With r2SCAN+rVV10, we obtain for tricarbonyl(1,3-cyclohexadiene)ruthenium adsorbed on a full inhibitor layer of bis(dimethylamino)dimethylsilane (bound by SiMe2(NMe2)2 + H* → SiC4H12N* + C2H7N; 0.7 per nm²) on methyl-functionalized amorphous SiO₂ (model of SiOCH) with 2.8 Si-CH₃/nm² and 1.4 OH/nm² (1.45 nm² periodic slab model) (remark: not checked against measurements; one patch of a glass that a learned potential made; the slab may have a lower form) a molecular adsorption energy (negative if bound) of -0.63 eV. With optB88-vdW//r2SCAN+rVV10, we obtain for tricarbonyl(trimethylenemethane)ruthenium adsorbed on a full inhibitor layer of butylphosphonic acid (bound by BuPO3H2 → PC4H10O3* + ½ H2; 5.9 per nm²) on bare Mo(110) surface (1.54 nm² periodic slab model) (remark: not checked against measurements) a molecular adsorption energy (negative if bound) of -0.44 eV.